Relaxed structures from a DFT study of these cases:
- a Ge vacancy with added H near the interface of pseudomorphic Si0.5Ge0.5 on Si(001)
- a Ge vacancy near the interface of pseudomorphic Si0.5Ge0.5 on Si(001)

They can include metastable forms and reference structures, such as a clean host or a free molecule. Learned potentials proposed many of the starting structures, and made any amorphous part.

A periodic cell (Ge59HSi180, charge -2, net moment 1 μB), relaxed in r2SCAN:
240
Lattice="12.174 0 0 0 12.174 0 0 0 33.1968" pbc="T T T"
Ge 7.918 0.587 0.712
Si 11.597 1.809 0.698
Si 6.681 4.259 0.691
Ge 10.352 5.463 0.689
Ge 1.841 6.663 0.737
Si 5.473 7.957 0.707
Ge 9.127 9.152 0.72
Ge 0.637 10.302 0.723
Si 4.276 11.565 0.746
Si 3.052 3.015 0.751
Ge 0.035 0.012 2.136
Si 3.663 1.2 2.133
Ge 7.264 2.447 2.127
Ge 11.006 3.62 2.123
Si 2.426 4.81 2.134
Ge 6.085 6.102 2.074
Si 1.242 8.488 2.15
Si 4.905 9.755 2.117
Si 8.496 10.951 2.145
Ge 9.796 7.309 2.152
Si 1.875 0.603 3.539
Si 5.46 1.784 3.535
Ge 9.139 3.033 3.546
Si 0.639 4.248 3.543
Ge 4.243 5.468 3.524
Si 11.649 7.869 3.541
Ge 3.076 9.138 3.535
Si 6.7 10.349 3.529
Ge 10.33 11.543 3.535
Ge 7.91 6.718 3.55
Si 0.04 6.055 4.913
Si 3.674 7.296 4.934
Si 7.302 8.55 4.923
Ge 11.006 9.686 4.935
Si 2.48 10.991 4.931
Si 6.102 12.162 4.911
Ge 9.74 1.202 5.014
Ge 1.238 2.417 4.966
Ge 4.884 3.611 4.963
Ge 8.518 4.866 4.99
Si 7.864 0.607 6.35
Ge 1.865 6.652 6.334
Ge 5.506 7.884 6.334
Si 4.292 11.587 6.288
Si 11.59 1.808 6.4
Si 3.06 3.044 6.379
Si 6.708 4.21 6.378
Ge 10.417 5.462 6.378
Ge 9.135 9.07 6.353
Ge 0.659 10.399 6.364
Si 7.293 2.409 7.742
Ge 4.872 9.774 7.72
Ge 8.571 10.979 7.742
Si 0.021 0.023 7.805
Ge 3.677 1.199 7.754
Si 11.011 3.612 7.763
Si 2.487 4.838 7.76
Ge 6.142 6.031 7.808
Si 9.741 7.26 7.793
Ge 1.21 8.499 7.775
Ge 9.15 2.998 9.124
Si 1.836 0.626 9.168
Si 5.504 1.858 9.154
Ge 0.669 4.226 9.176
Si 4.273 5.434 9.163
Si 7.997 6.626 9.208
Ge 11.541 7.858 9.233
Ge 3.05 9.156 9.194
Ge 6.724 10.351 9.169
Si 10.392 11.544 9.167
Si 2.401 11.005 10.546
Ge 6.135 0.057 10.586
Ge 9.842 1.188 10.597
Si 1.236 2.384 10.594
Si 4.865 3.635 10.552
Si 0.031 6.02 10.62
Ge 3.692 7.269 10.58
Ge 7.354 8.475 10.579
Si 10.931 9.74 10.566
Ge 8.71 4.841 10.66
Si 3.046 3.062 11.938
Ge 6.725 4.222 11.944
Si 1.847 6.656 11.944
Si 7.985 0.608 11.995
Si 5.518 7.878 11.97
Si 9.163 9.124 11.984
Ge 0.566 10.428 11.958
Ge 4.223 11.615 11.95
Ge 11.538 2.164 12.085
Ge 10.675 5.119 12.252
Si 12.104 0.128 13.307
Si 3.627 1.274 13.344
Si 2.387 4.853 13.347
Ge 9.754 7.205 13.32
Ge 1.197 8.502 13.322
Ge 4.885 9.727 13.33
Si 8.576 10.955 13.348
Si 7.335 2.405 13.368
Ge 6.065 6.061 13.41
H 10.27 3.413 14.175
Si 0.374 4.324 14.471
Ge 1.775 0.658 14.708
Si 10.367 11.591 14.726
Ge 5.468 1.833 14.758
Si 4.183 5.451 14.76
Si 7.929 6.663 14.768
Ge 11.52 7.956 14.798
Ge 3.044 9.091 14.771
Ge 6.735 10.38 14.755
Si 9.013 3.036 14.871
Ge 1.109 2.585 16.036
Ge 0.009 6.036 16.12
Si 6.064 0.003 16.178
Ge 9.682 1.187 16.188
Si 4.83 3.676 16.155
Si 8.47 4.881 16.193
Si 3.636 7.255 16.171
Ge 7.31 8.489 16.169
Si 10.939 9.811 16.155
Ge 2.412 10.983 16.159
Si 11.546 1.855 17.527
Si 2.992 3.07 17.491
Si 6.643 4.28 17.539
Si 10.322 5.47 17.527
Si 1.816 6.699 17.545
Si 5.44 7.898 17.542
Si 9.148 9.154 17.543
Si 0.569 10.369 17.548
Si 4.256 11.579 17.547
Si 7.852 0.584 17.576
Si 12.156 0.031 18.895
Si 3.62 1.248 18.875
Si 7.268 2.446 18.899
Si 10.925 3.657 18.904
Si 2.423 4.874 18.9
Si 6.059 6.093 18.92
Si 9.739 7.308 18.888
Si 1.199 8.531 18.893
Si 4.845 9.738 18.897
Si 8.495 10.946 18.924
Si 1.812 0.622 20.257
Si 5.444 1.839 20.259
Si 9.102 3.048 20.264
Si 0.589 4.265 20.256
Si 4.237 5.481 20.278
Si 7.905 6.706 20.256
Si 11.556 7.913 20.262
Si 3.02 9.142 20.264
Si 6.669 10.334 20.274
Si 10.332 11.581 20.262
Si 6.064 0.005 21.617
Si 9.717 1.224 21.629
Si 1.202 2.443 21.624
Si 4.852 3.657 21.637
Si 8.506 4.878 21.624
Si 12.164 6.089 21.627
Si 3.632 7.314 21.629
Si 7.289 8.517 21.635
Si 10.944 9.746 21.619
Si 2.42 10.97 21.625
Si 7.893 0.608 22.986
Si 11.55 1.831 22.987
Si 3.026 3.047 22.994
Si 6.684 4.266 22.991
Si 10.336 5.48 22.988
Si 1.812 6.7 22.993
Si 5.463 7.91 22.994
Si 9.121 9.133 22.987
Si 0.594 10.354 22.986
Si 4.246 11.571 22.989
Si 4.859 9.742 24.35
Si 12.16 0.005 24.351
Si 3.641 1.221 24.354
Si 7.295 2.436 24.351
Si 10.947 3.656 24.354
Si 2.425 4.873 24.356
Si 6.076 6.087 24.358
Si 9.731 7.307 24.352
Si 1.205 8.528 24.352
Si 8.51 10.958 24.352
Si 1.816 0.612 25.714
Si 5.471 1.826 25.715
Si 9.124 3.041 25.716
Si 0.6 4.265 25.718
Si 4.252 5.475 25.719
Si 7.908 6.694 25.717
Si 11.556 7.916 25.718
Si 3.035 9.132 25.713
Si 6.686 10.345 25.714
Si 10.337 11.566 25.716
Si 9.735 1.217 27.083
Si 1.214 2.439 27.079
Si 4.867 3.649 27.081
Si 8.518 4.866 27.081
Si 12.168 6.091 27.083
Si 3.644 7.304 27.075
Si 7.299 8.519 27.078
Si 10.949 9.742 27.082
Si 2.43 10.959 27.073
Si 6.082 12.172 27.076
Si 7.907 0.604 28.442
Si 11.567 1.824 28.443
Si 3.043 3.042 28.443
Si 6.694 4.253 28.446
Si 10.345 5.474 28.445
Si 1.824 6.697 28.445
Si 5.473 7.904 28.436
Si 9.123 9.129 28.445
Si 0.609 10.35 28.438
Si 4.256 11.563 28.438
Si 0.013 0.001 29.806
Si 3.652 1.214 29.805
Si 7.301 2.425 29.812
Si 10.961 3.648 29.809
Si 2.441 4.871 29.806
Si 6.081 6.079 29.804
Si 9.732 7.3 29.806
Si 1.22 8.528 29.804
Si 4.869 9.732 29.793
Si 8.52 10.958 29.809
Si 1.84 0.6 31.182
Si 5.47 1.821 31.176
Si 9.134 3.03 31.168
Si 0.623 4.249 31.168
Si 4.263 5.473 31.181
Si 7.902 6.69 31.168
Si 11.565 7.912 31.156
Si 3.053 9.128 31.167
Si 6.687 10.343 31.162
Si 10.36 11.566 31.16
Si 9.774 1.214 32.533
Si 1.242 2.429 32.547
Si 8.493 4.849 32.518
Si 0.012 6.085 32.502
Si 3.675 7.313 32.535
Si 7.286 8.518 32.526
Si 10.965 9.739 32.512
Si 2.479 10.952 32.544
Si 6.064 12.158 32.529
Si 4.853 3.641 32.551

A periodic cell (Ge59HSi180, charge -1), relaxed in r2SCAN:
240
Lattice="12.174 0 0 0 12.174 0 0 0 33.1968" pbc="T T T"
Ge 7.913 0.609 0.704
Si 11.592 1.832 0.69
Si 3.048 3.036 0.745
Si 6.678 4.282 0.692
Ge 10.346 5.486 0.687
Ge 1.833 6.685 0.732
Si 5.466 7.977 0.704
Ge 9.116 9.176 0.718
Ge 0.627 10.325 0.712
Si 4.27 11.586 0.737
Ge 0.031 0.037 2.125
Si 3.659 1.223 2.125
Ge 7.26 2.468 2.123
Ge 11.002 3.644 2.116
Si 2.42 4.834 2.127
Ge 6.083 6.13 2.076
Ge 9.789 7.336 2.149
Si 1.229 8.516 2.139
Si 4.895 9.78 2.11
Si 8.483 10.979 2.143
Si 1.868 0.635 3.528
Si 5.453 1.808 3.529
Ge 9.133 3.064 3.539
Si 0.632 4.279 3.536
Ge 4.234 5.497 3.515
Si 11.638 7.905 3.538
Ge 3.056 9.177 3.521
Si 6.682 10.385 3.527
Ge 10.324 11.578 3.521
Ge 7.906 6.761 3.555
Si 6.08 0.018 4.922
Ge 4.875 3.637 4.949
Si 0.03 6.089 4.904
Si 3.654 7.337 4.907
Si 7.298 8.604 4.927
Ge 11 9.731 4.928
Si 2.469 11.031 4.925
Ge 9.734 1.233 5.005
Ge 1.23 2.448 4.957
Ge 8.508 4.899 4.982
Si 7.859 0.635 6.337
Ge 1.855 6.696 6.318
Ge 5.474 7.939 6.3
Si 4.261 11.628 6.308
Si 11.581 1.846 6.392
Si 3.051 3.078 6.369
Si 6.693 4.243 6.362
Ge 10.404 5.506 6.367
Ge 9.136 9.147 6.36
Ge 0.649 10.453 6.359
Si 7.278 2.432 7.715
Si 10.998 3.652 7.747
Si 2.484 4.881 7.736
Ge 4.859 9.808 7.724
Si 0.009 0.075 7.816
Ge 3.645 1.251 7.78
Ge 6.089 6.083 7.75
Si 9.73 7.319 7.769
Ge 1.206 8.552 7.751
Ge 8.581 11.055 7.782
Si 5.507 1.882 9.145
Ge 9.127 3.031 9.092
Ge 0.661 4.291 9.143
Si 4.259 5.469 9.149
Si 7.925 6.718 9.114
Si 1.797 0.68 9.211
Ge 11.533 7.935 9.198
Ge 3.034 9.184 9.197
Ge 6.716 10.393 9.168
Si 10.404 11.656 9.233
Si 4.883 3.665 10.523
Ge 8.575 4.922 10.502
Ge 6.144 0.092 10.588
Si 1.256 2.505 10.623
Si 12.166 6.081 10.57
Ge 3.652 7.281 10.586
Ge 7.325 8.506 10.566
Si 10.918 9.794 10.57
Si 2.402 11.042 10.553
Ge 9.864 1.35 10.698
Si 3.105 3.088 11.931
Ge 6.723 4.235 11.924
Si 7.998 0.62 12.011
Ge 10.494 5.107 11.975
Si 1.795 6.658 11.95
Si 5.498 7.881 11.962
Si 9.161 9.094 11.97
Ge 0.558 10.488 11.957
Ge 4.237 11.629 11.954
Ge 11.649 2.353 12.256
Si 3.645 1.281 13.349
Si 2.41 4.844 13.345
Ge 9.75 7.138 13.291
Ge 1.189 8.533 13.318
Ge 4.89 9.729 13.327
Si 8.589 10.937 13.345
Si 12.122 0.18 13.383
Si 7.348 2.422 13.366
Ge 6.058 6.06 13.396
H 10.251 3.539 14.2
Si 0.528 3.999 14.486
Si 10.374 11.558 14.739
Ge 1.838 0.599 14.751
Ge 5.49 1.832 14.763
Si 4.2 5.434 14.767
Si 7.925 6.628 14.759
Ge 11.53 7.875 14.759
Ge 3.058 9.06 14.764
Ge 6.745 10.369 14.75
Si 9.021 3.048 14.879
Ge 12.149 5.88 16.004
Si 10.943 9.742 16.142
Ge 9.709 1.179 16.18
Ge 1.231 2.467 16.166
Si 4.845 3.659 16.165
Si 8.443 4.861 16.216
Si 3.634 7.222 16.165
Ge 7.317 8.468 16.153
Ge 2.446 10.919 16.181
Si 6.084 12.166 16.176
Si 10.325 5.421 17.509
Si 1.788 6.602 17.478
Si 5.445 7.867 17.532
Si 9.152 9.119 17.539
Si 0.574 10.314 17.536
Si 7.875 0.573 17.572
Si 11.566 1.808 17.55
Si 3.072 3.03 17.565
Si 6.638 4.257 17.564
Si 4.286 11.549 17.555
Si 3.661 1.196 18.913
Si 7.279 2.421 18.909
Si 10.934 3.623 18.905
Si 2.43 4.846 18.909
Si 6.058 6.075 18.928
Si 9.754 7.271 18.875
Si 1.191 8.455 18.852
Si 4.865 9.703 18.896
Si 8.507 10.923 18.915
Si 12.164 12.149 18.901
Si 7.917 6.677 20.249
Si 3.018 9.092 20.231
Si 1.82 0.585 20.259
Si 5.471 1.806 20.285
Si 9.112 3.023 20.269
Si 0.595 4.237 20.259
Si 4.24 5.466 20.287
Si 11.562 7.88 20.256
Si 6.685 10.309 20.272
Si 10.338 11.546 20.266
Si 9.726 1.197 21.63
Si 1.207 2.413 21.622
Si 4.858 3.636 21.639
Si 8.513 4.855 21.625
Si 12.168 6.063 21.628
Si 3.635 7.295 21.632
Si 7.305 8.492 21.63
Si 10.952 9.714 21.617
Si 2.423 10.924 21.609
Si 6.083 12.146 21.631
Si 7.906 0.587 22.994
Si 11.556 1.811 22.987
Si 3.029 3.027 22.991
Si 6.689 4.25 22.992
Si 10.34 5.462 22.989
Si 1.814 6.683 22.994
Si 5.471 7.896 22.988
Si 9.129 9.112 22.989
Si 0.6 10.33 22.982
Si 4.248 11.54 22.979
Si 3.643 1.198 24.344
Si 4.867 9.724 24.349
Si 12.168 12.159 24.348
Si 7.3 2.42 24.35
Si 10.951 3.639 24.352
Si 2.427 4.856 24.353
Si 6.08 6.074 24.356
Si 9.736 7.289 24.354
Si 1.208 8.511 24.354
Si 8.52 10.939 24.354
Si 1.819 0.601 25.71
Si 5.471 1.814 25.707
Si 9.126 3.032 25.715
Si 0.601 4.256 25.716
Si 4.254 5.466 25.715
Si 7.909 6.685 25.716
Si 11.558 7.906 25.72
Si 3.039 9.121 25.71
Si 6.691 10.336 25.713
Si 10.344 11.555 25.716
Si 9.738 1.21 27.08
Si 1.216 2.432 27.075
Si 4.868 3.64 27.075
Si 8.519 4.859 27.079
Si 12.17 6.083 27.082
Si 3.646 7.296 27.073
Si 7.301 8.513 27.077
Si 10.952 9.734 27.083
Si 2.434 10.952 27.071
Si 6.084 12.167 27.072
Si 7.906 0.606 28.438
Si 11.567 1.825 28.44
Si 3.042 3.043 28.439
Si 6.692 4.252 28.441
Si 10.343 5.475 28.443
Si 1.823 6.698 28.443
Si 5.472 7.904 28.433
Si 9.123 9.13 28.443
Si 0.611 10.35 28.436
Si 4.257 11.564 28.435
Si 0.013 0.004 29.802
Si 3.652 1.219 29.801
Si 7.301 2.429 29.809
Si 10.961 3.651 29.806
Si 2.44 4.874 29.803
Si 6.08 6.081 29.8
Si 9.73 7.303 29.803
Si 1.219 8.531 29.802
Si 4.868 9.735 29.789
Si 8.518 10.962 29.805
Si 1.838 0.611 31.176
Si 5.467 1.834 31.173
Si 9.132 3.042 31.164
Si 0.62 4.26 31.164
Si 4.26 5.484 31.177
Si 7.898 6.7 31.165
Si 11.56 7.923 31.153
Si 3.05 9.138 31.163
Si 6.684 10.354 31.158
Si 10.356 11.578 31.154
Si 9.771 1.228 32.527
Si 1.241 2.443 32.541
Si 4.852 3.657 32.55
Si 8.49 4.863 32.516
Si 0.008 6.099 32.498
Si 3.671 7.326 32.532
Si 7.28 8.531 32.522
Si 10.956 9.754 32.507
Si 2.475 10.965 32.536
Si 6.061 12.173 32.523

A periodic cell (Ge59HSi180, charge -1), relaxed in r2SCAN:
240
Lattice="12.174 0 0 0 12.174 0 0 0 33.1968" pbc="T T T"
Ge 7.921 0.582 0.71
Si 11.599 1.804 0.698
Si 6.682 4.255 0.688
Ge 10.352 5.459 0.687
Ge 1.841 6.66 0.734
Si 5.474 7.954 0.704
Ge 9.127 9.149 0.719
Ge 0.64 10.297 0.724
Si 4.278 11.561 0.744
Si 3.052 3.01 0.751
Ge 0.037 0.006 2.136
Si 3.663 1.193 2.134
Ge 7.267 2.442 2.122
Ge 11.008 3.616 2.12
Si 2.426 4.807 2.131
Ge 6.087 6.099 2.07
Ge 9.798 7.305 2.149
Si 4.909 9.751 2.114
Si 8.497 10.946 2.146
Si 1.247 8.483 2.15
Si 1.878 0.59 3.542
Si 5.465 1.778 3.528
Ge 9.141 3.027 3.541
Si 0.642 4.242 3.539
Ge 4.245 5.465 3.517
Ge 7.913 6.712 3.545
Si 11.651 7.862 3.538
Ge 3.084 9.131 3.534
Si 6.702 10.341 3.53
Ge 10.333 11.535 3.534
Ge 4.889 3.607 4.948
Si 0.045 6.049 4.909
Si 3.687 7.292 4.933
Si 7.306 8.541 4.922
Ge 11.009 9.676 4.935
Si 2.482 10.976 4.936
Si 6.1 12.156 4.907
Ge 9.741 1.196 5.009
Ge 1.242 2.41 4.961
Ge 8.521 4.86 4.984
Si 7.864 0.597 6.341
Ge 1.873 6.65 6.323
Ge 5.518 7.873 6.343
Si 4.295 11.578 6.29
Si 11.593 1.797 6.393
Si 3.071 3.036 6.365
Si 6.708 4.206 6.367
Ge 10.421 5.454 6.371
Ge 9.14 9.055 6.353
Ge 0.66 10.377 6.371
Si 7.281 2.401 7.723
Si 2.517 4.84 7.734
Ge 4.879 9.766 7.722
Ge 8.565 10.964 7.731
Si 0.023 0.012 7.798
Ge 3.678 1.198 7.751
Si 11.014 3.604 7.751
Ge 6.164 6.017 7.819
Si 9.75 7.244 7.799
Ge 1.215 8.476 7.788
Ge 9.135 2.993 9.093
Ge 0.697 4.231 9.131
Si 10.392 11.51 9.146
Si 1.835 0.621 9.16
Si 5.504 1.851 9.153
Si 4.286 5.434 9.162
Si 8.025 6.601 9.228
Ge 3.053 9.159 9.194
Ge 6.732 10.335 9.174
Ge 11.541 7.835 9.255
Ge 9.789 1.156 10.542
Si 2.402 11.012 10.545
Ge 6.131 0.045 10.582
Si 1.259 2.412 10.562
Si 4.872 3.634 10.551
Si 0.091 5.987 10.625
Ge 3.716 7.279 10.572
Ge 7.372 8.456 10.583
Si 10.933 9.726 10.574
Ge 8.743 4.794 10.687
Ge 11.49 2.175 11.949
Si 3.047 3.084 11.944
Si 1.874 6.701 11.945
Si 7.979 0.57 11.996
Ge 6.735 4.201 11.951
Si 5.533 7.876 11.973
Si 9.192 9.052 11.993
Ge 0.547 10.49 11.95
Ge 4.219 11.618 11.952
Ge 10.806 4.97 12.261
Si 12.071 0.204 13.325
Si 3.624 1.285 13.34
Si 2.414 4.898 13.348
Ge 9.8 7.103 13.344
Ge 1.188 8.552 13.322
Ge 4.889 9.728 13.328
Si 8.584 10.907 13.348
Si 7.334 2.377 13.372
Ge 6.081 6.055 13.408
H 10.26 3.361 14.19
Si 0.401 4.439 14.485
Ge 1.766 0.689 14.702
Si 10.346 11.607 14.731
Ge 5.462 1.832 14.763
Si 4.204 5.468 14.771
Si 7.936 6.646 14.776
Ge 11.522 7.978 14.802
Ge 3.042 9.11 14.77
Ge 6.734 10.376 14.759
Si 8.996 3.019 14.887
Ge 1.069 2.611 16.014
Si 6.055 0.001 16.18
Ge 9.657 1.18 16.211
Si 4.828 3.682 16.156
Si 8.466 4.872 16.204
Ge 0.018 6.09 16.16
Si 3.639 7.273 16.172
Ge 7.316 8.486 16.168
Si 10.931 9.828 16.157
Ge 2.397 11.001 16.156
Si 11.527 1.867 17.527
Si 2.969 3.097 17.474
Si 10.318 5.478 17.535
Si 5.443 7.907 17.543
Si 9.143 9.164 17.546
Si 0.562 10.38 17.548
Si 4.243 11.59 17.545
Si 7.83 0.584 17.593
Si 6.637 4.28 17.551
Si 1.834 6.72 17.568
Si 12.15 0.043 18.894
Si 3.599 1.263 18.862
Si 7.258 2.451 18.911
Si 10.918 3.667 18.911
Si 2.42 4.885 18.91
Si 6.054 6.1 18.923
Si 9.735 7.318 18.892
Si 1.196 8.55 18.903
Si 4.84 9.748 18.897
Si 8.485 10.949 18.933
Si 1.804 0.63 20.258
Si 5.424 1.85 20.256
Si 9.094 3.055 20.27
Si 0.584 4.273 20.262
Si 4.236 5.487 20.285
Si 7.899 6.715 20.259
Si 11.552 7.922 20.267
Si 3.019 9.152 20.269
Si 6.659 10.341 20.279
Si 10.325 11.591 20.262
Si 6.05 0.015 21.616
Si 9.711 1.231 21.633
Si 1.197 2.45 21.628
Si 4.846 3.664 21.644
Si 8.501 4.886 21.627
Si 12.159 6.097 21.631
Si 3.627 7.321 21.633
Si 7.281 8.524 21.639
Si 10.939 9.756 21.62
Si 2.416 10.979 21.628
Si 7.883 0.616 22.985
Si 11.545 1.837 22.99
Si 3.02 3.052 22.998
Si 6.68 4.271 22.996
Si 10.332 5.487 22.99
Si 1.808 6.705 22.997
Si 5.457 7.915 22.998
Si 9.115 9.141 22.988
Si 0.59 10.361 22.988
Si 4.24 11.577 22.994
Si 12.157 0.01 24.353
Si 3.636 1.227 24.358
Si 7.292 2.441 24.354
Si 10.943 3.662 24.356
Si 2.42 4.879 24.36
Si 6.071 6.091 24.362
Si 9.727 7.314 24.353
Si 1.2 8.534 24.354
Si 4.854 9.747 24.353
Si 8.502 10.965 24.351
Si 1.812 0.615 25.717
Si 5.468 1.83 25.717
Si 9.121 3.044 25.718
Si 0.596 4.269 25.72
Si 4.248 5.478 25.722
Si 7.904 6.698 25.718
Si 11.552 7.92 25.719
Si 3.031 9.135 25.714
Si 6.682 10.348 25.716
Si 10.332 11.571 25.715
Si 6.079 0.001 27.077
Si 9.733 1.22 27.084
Si 1.211 2.442 27.081
Si 4.864 3.652 27.084
Si 8.515 4.869 27.082
Si 12.165 6.094 27.084
Si 3.641 7.307 27.077
Si 7.296 8.522 27.08
Si 10.945 9.745 27.081
Si 2.427 10.962 27.075
Si 7.905 0.606 28.443
Si 11.565 1.825 28.445
Si 3.041 3.043 28.445
Si 6.693 4.254 28.447
Si 10.342 5.475 28.446
Si 1.821 6.698 28.446
Si 5.47 7.905 28.437
Si 9.121 9.131 28.445
Si 0.606 10.351 28.438
Si 4.255 11.564 28.438
Si 0.013 0.001 29.807
Si 3.651 1.214 29.805
Si 7.3 2.425 29.813
Si 10.96 3.648 29.81
Si 2.439 4.871 29.807
Si 6.079 6.079 29.805
Si 9.73 7.301 29.805
Si 1.217 8.53 29.804
Si 4.868 9.732 29.793
Si 8.52 10.959 29.81
Si 1.84 0.598 31.182
Si 5.469 1.82 31.176
Si 9.135 3.029 31.168
Si 0.622 4.247 31.168
Si 4.262 5.471 31.181
Si 7.902 6.689 31.167
Si 11.564 7.911 31.156
Si 3.052 9.127 31.166
Si 6.687 10.342 31.161
Si 10.361 11.565 31.16
Si 9.775 1.212 32.532
Si 1.242 2.426 32.547
Si 8.493 4.848 32.516
Si 0.012 6.084 32.501
Si 3.674 7.311 32.534
Si 7.286 8.516 32.524
Si 10.966 9.738 32.513
Si 2.48 10.949 32.543
Si 6.065 12.157 32.528
Si 4.852 3.638 32.551
